[PBEsol] cubic Sc6Hg2N (scandium mercury nitride) (space group Fm-3m, No. 225): volume = 19.0 Å³ per atom
[r2SCAN+rVV10 with HSE06 band edges] cubic BaF2(110)/monoclinic BaBiO3(111) heterojunction: valence offset (film less substrate) = -4.91 eV, conduction offset (film less substrate) = 3.33 eV
[r2SCAN] orthorhombic ordered Ba1.75Sr0.25PbTiO6 (space group Pmm2, No. 25): theoretical band gap = 0.59 eV
[HSE06] cubic Cd7SnTe8 (cadmium tin telluride) (space group F-43m, No. 216): theoretical band gap = 0.22 eV